First-principles data

BEEF-vdW predicts that rhombohedral BaNiGa2 in R-3m, #166 has a D(E) averaged from about 0.2 eV below to about 0.2 eV above E_F of 0.766 states/eV per atom and a mean magnitude of the group velocity on the Fermi surface of 4.287 10⁵ m/s.

HSE06 predicts that the (110) surface of PtHg in P4/mmm (16.8 Å film) has a vacuum work function of 4.65 eV.

PBEsol predicts that orthorhombic ordered ScCo2Mg0.5Zn0.5 in Amm2, #38 has an average distance from Mg to its 12 nearest neighbors of 2.701 Å.

rev-vdW-DF2 predicts that monoclinic Ca2MgNi2 in C2/m, #12 has a D(E) averaged from about 0.4 eV below to about 0.4 eV above E_F of 0.506 states/eV per atom.

r2SCAN gives tetragonal Pd3PtZnCd in I4/mmm, #139 an average volume per atom of 15.3 Å³ per atom.

HSE06 gives the (11-20) surface plane of rhombohedral CaLa2Ir in R-3m, #166 (t_film = 8.3 Å) (remark: doubtful: it includes the strain energy of another functional's geometry) a surface energy σ of 0.80 J/m2.

r2SCAN gives Ga5PAs3Sb in Imm2 a harmonic average of the effective mass of holes over crystal directions of 0.122 mₑ.

rev-vdW-DF2 gives monoclinic ordered TiBr0.5Cl1.5I in Pm, #6 a mass per unit volume of 3.859 g cm⁻³, an average nearest-neighbor distance of 2.515 Å, a unit-cell parameter a of 6.385 Å, a unit-cell parameter b of 5.921 Å, a length of lattice vector c of 6.731 Å and an angle β between the conventional lattice vectors a and c of 115.0 degrees.

PBEsol+DMFT gives the (110) surface plane of tetragonal ScNiCu in I4mm, #107 (t_film = 4.5 Å) a highest long-lived on-site d-electron moment in the paramagnetic (PM) phase of 0.033 μ_B, a largest instantaneous d-shell moment m_inst of 0.978 μ_B and an effective mass enhancement of 1.124.

r2SCAN predicts that the point defect Zn_{In} in orthorhombic Ca5Cu2In in Fmmm, #69 (site fraction 1/4) has a D(E) averaged from about 0.4 eV below to about 0.4 eV above E_F of 0.625 states/eV per atom.

HSE06 gives a neutral Si vacancy (9-fold site) in Y3GaSi3 in Imm2 (35-atom cell) a D(E) averaged from about 0.4 eV below to about 0.4 eV above E_F of 0.422 states/eV per atom.

r2SCAN predicts that monoclinic TaAg3Pt in Cm, #8 has a D(E) averaged from about 0.4 eV below to about 0.4 eV above E_F of 0.384 states/eV per atom, a modulus of rigidity (Hill average) of 55.12 GPa, a Young's modulus E in the Hill approximation of 147.7 GPa, a Poisson's ratio (Hill) of 0.340, a polycrystalline P-wave velocity of 4.046 km s⁻¹ and a transverse acoustic velocity v_T in polycrystalline form of 1.992 km s⁻¹.

LDA gives a thin film exposing the (110) face of AuSn (about 15 Å thick, with silver in place of the outermost gold) a theoretical band gap of 0.00 eV.

PBEsol predicts that the point defect H_{i}^× in rhombohedral Ta4VCrC4 in R-3m, #166 (40 atoms/cell) has a D(E) averaged from about 0.4 eV below to about 0.4 eV above E_F of 0.513 states/eV per atom, a spin polarization near E_F of 29.46 %, a total magnetization of the cell of 5.89 μ_B and a maximum local spin moment of 1.394 μ_B.

r²SCAN+rVV10 gives the point defect O_{i}^× in cubic ZnIn2 in Fm-3m, #225 (24-atom cell, Zn-rich growth conditions) a formation enthalpy of -1.60 eV.

r²SCAN+D3(BJ) gives the point defect H_{i}^× in orthorhombic Pd2S3 in Pmmn, #59 (30 atoms/cell) a maximum atomic displacement in the host lattice of 0.083 Å.

r2SCAN gives the (110) surface of Ti2CrCo in Fm-3m (8.4 Å film) (remark: doubtful) a net spin moment of 0.61 Bohr magnetons per atom.

HSE06 predicts that the point defect H_{i}^× in tetragonal Cs3MnH5 in I4/mcm, #140 (36-atom supercell, referenced to the pure elements) (remark: doubtful: it includes the strain energy of another functional's geometry) has a formation enthalpy of 0.48 eV.

PET-MAD-S 1.6 (machine-learned potential) gives the (110) surface plane of orthorhombic Zr2AuB2 in Cmmm, #65 (t_film = 6.1 Å) a surface energy σ of 2.57 J/m2.

LDA predicts that a two-dimensional (2D) nanosheet of trigonal Nb2CSSe in P3m1, #156 (1L) has a theoretical band gap of 0.00 eV.

HSE06 predicts that rhombohedral CaPd4Ga2Al in R-3m, #166 (remark: doubtful: it includes the strain energy of another functional's geometry) has a formation energy per atom of -0.88 eV/atom.

optB86b-vdW gives trigonal ordered W0.5Mo0.5CuAl4 in P312, #149 a D(E) averaged from about 0.4 eV below to about 0.4 eV above E_F of 0.578 states/eV per atom.

LDA gives the (010) surface plane of orthorhombic Pt6Cu5Al in Cmmm, #65 (t_film = 17.6 Å) a theoretical band gap of 0.00 eV.

HSE06 predicts that the (001) surface of AuBiTe in P213 (10.3 Å film) has a theoretical band gap of 0.36 eV.

r2SCAN gives the (010) surface plane of monoclinic Sr3Mg2Al4 in C2/m, #12 (t_film = 7.2 Å) a D(E) averaged from about 0.2 eV below to about 0.2 eV above E_F of 0.621 states/eV per atom.

r2SCAN gives the point defect Hf_{Ti} in rhombohedral Ti2Co3Ni in R-3m, #166 (site fraction 1/8) a substitution energy E_sub of -2.41 eV.

PBEsol predicts that orthorhombic TaRh6Pt5 in Cmmm, #65 has an incompressibility of 289 GPa.

r²SCAN+D4 predicts that the point defect P_{O} in cubic Ba4O3 in P-43m, #215 (site fraction 1/12) has a total magnetization of the cell of 1 μ_B and a maximum local spin moment of 0.022 μ_B.

PBEsol+D3(BJ) gives the (001) surface plane of orthorhombic CsHg2GaTe4 in I222, #23 (t_film = 18.9 Å) a theoretical band gap of 1.37 eV.

r²SCAN+SOC gives NbO-type tungsten mononitride a D(E) averaged from about 0.2 eV below to about 0.2 eV above E_F of 0.278 states/eV per atom.

PBEsol predicts that the (11-20) surface plane of hexagonal Hf4GeC2P in P-6m2, #187 (t_film = 8.3 Å) has a vacuum work function of 3.69 eV.

r²SCAN+rVV10 gives the (001) surface plane of tetragonal dicobalt germanide in P4/nmm, #129 (t_film = 5.8 Å) a net spin moment of 0.85 Bohr magnetons per atom.